Computed values

Ir, diffusion of Ir-site Ru via Ir vacancies, path: the lowest for long-range travel by DFT-r2SCAN (remark: a rival form or path lies close; the same calculation in PBEsol missed its lab check) => lowest principal value of the saddle's elastic dipole less the ground state's orientation average (positive if it expands the crystal) 3.1 eV, middle principal value of the saddle's elastic dipole less the ground state's orientation average (positive if it expands the crystal) 5.7 eV, highest principal value of the saddle's elastic dipole less the ground state's orientation average (positive if it expands the crystal) 21.0 eV
an O vacancy in amorphous In-Ga-Zn oxide (In:Ga:Zn = 1:3:6), 154-atom sample no. 5 by DFT-HSE06 (remark: a learned potential made the glass; not checked against measurements) => long-range migration barrier from the deepest site (charge +2) 1.55 eV
bare Ru(0001) slab, reaction [S]* + Ru(tmm)(CO)3 → [S]Ru(tmm)(CO)2* + CO (Ru(tmm)(CO)3 = tricarbonyl(trimethylenemethane)ruthenium) at a full inhibitor layer of benzenethiol (bound by PhSH → C6H5* + S* + ½ H2; 1.9 per nm²), 1.57 nm² cell, gas at 10 Pa by transition-state theory on rev-vdW-DF2//r2SCAN+rVV10 (remark: not checked against measurements; an unconfirmed saddle; with estimated vibrations) => log10 of the net rate per site in s⁻¹, ignoring competing reactions (150 °C) -13.1, log10 of the net rate per site in s⁻¹, ignoring competing reactions (250 °C) -10.9, log10 of the net rate per site in s⁻¹, ignoring competing reactions (350 °C) -9.3
Ru(cyclo[CCHCHCHCHCH]) adsorbed on Al-terminated RuAl(100) by rev-vdW-DF2 => net Bader charge on the adsorbate -2.08 e, work function change on adsorption (one adsorbate per 1.07 nm²) 0.18 eV, highest harmonic wavenumber of the adsorbate 3106 cm-1
bare α-Al2O3(0001), ordered monolayer of the thiol C8H18S (R-SH → RS* + H*, R = octyl, H* on a surface anion), 5.11 molecules per nm², 1 per cell by optB88-vdW on rev-vdW-DF2 geometries (remark: this kind of calculation missed its lab check; such changes were mostly too negative) => change in work function on coating (the step in the vacuum level, with no band bending) 0.73 eV
sphalerite-structure AlN:(Mg,Ti) with 8.33 at.% Mg and 8.33 at.% Ti relative to all cations, stress-free, one quasi-random Al40Mg4Ti4N48 cell by r2SCAN+rVV10 => effective coordination number of N 3.9, mean bond length of N 1.904 Å
polar Pca2₁ ZrO2 with cation-site fractions of 6.25% Al and 6.25% Ta, stress-free, one quasi-random Zr28Al2Ta2O64 cell, single domain, axis 1 the long one and 3 along the polarization as counted from fluorite by r2SCAN+rVV10 (remark: not checked against measurements) => elastic constant C44 82 GPa, elastic constant C55 73 GPa, elastic constant C66 112 GPa
monoclinic ZrO2 in P21/c, As on O's site, charge 0, spin 1/2, on the O site with 3 Zr at a mean 2.09 Å, about C1 symmetry, nucleus: As with 4 Zr at 2.49 to 2.83 Å and 3 O at 2.60 to 2.81 Å, part of the defect and with the most spin by r2SCAN on HSE06 geometries (remark: this charge is never the stable one; the isotropic part lacks core polarization; in a test radical the isotropic part was over 25% off the all-electron value) => isotropic ⁷⁵As hyperfine coupling a 18.6 MHz, axial ⁷⁵As hyperfine coupling b (A∥ = a + 2b) 221 MHz